Simulation summary

[HISS + one-dimensional multiphonon theory with HSE06 coupling] zinc-blende GaAs [F-43m], Tc on Ga's site, net spin 1 μB at charge +1 and 0 μB at charge 0 (remark: other routes probably dominate; such values missed their lab check badly, and real capture can be far faster): direct non-radiative multiphonon capture cross-section for holes at room temperature, defect initially in charge state 0 = 4.6e-18 cm²
[DD-r²SCAN + one-dimensional multiphonon theory with HSE06 coupling] alpha-Al2O3 [R-3c], Li on Al's site, net spin 0 μB at charge 0 and 1 μB at charge -1 (remark: a lower electronic state was found; one vibration describes it poorly; other routes probably dominate; such values missed their lab check badly, and real capture can be far faster): direct non-radiative multiphonon capture cross-section for holes at room temperature, defect initially in charge state -1 = 1.7e-19 cm²